First-principles data

hybrid DFT (HSE06) predicts that Mg2LaAg (F-43m) has an elastic constant C44 of 23.94 GPa, a Poisson's ratio (Hill average) of 0.312, a longitudinal speed of sound in a polycrystal of 3.831 km/s, a transverse speed of sound in a polycrystal of 2.004 km/s and an elastic Debye temperature of 229.1 K.

DFT (r2SCAN) gives CaZr2TeO8 (No. 65) a hole mass (harmonic mean over directions) of 2.274 m_e.

DFT (r2SCAN) predicts that SrMgSi3 (No. 119) has a density of states within about 0.2 eV of the Fermi level of 0.286 states/eV per atom, a Drude plasma energy (mean over directions) of 4.580 eV, a Drude plasma energy (in the basal plane) of 4.948 eV, a Drude plasma energy (along c) of 3.735 eV, a resistivity times mean free path, ρλ (mean over directions) of 19.62 10⁻¹⁶ Ω m² and a resistivity times mean free path, ρλ (in the basal plane) of 17.98 10⁻¹⁶ Ω m².

r2SCAN+D3(BJ) gives Hf2VS2Se4 (No. 156) an energy of formation of -1.36 eV per atom.

HSE06+D3(BJ) gives W4S5Se3 (No. 156) (under 1.5 GPa pressure) a theoretical band gap of 1.02 eV.

DFT-PBEsol predicts that Pt3Pd (I4/mmm) (+3% biaxial strain in the (001) plane, other dimensions held) (remark: without LO-TO splitting) has a top optical phonon of 180 cm⁻¹.

MS0 gives NbTaV (Imma) a volume of 16.7 Å³ per atom.

PET-OMat-S (machine-learned potential) gives SrZrNi2 (No. 123) a volume of 19.9 Å³ per atom.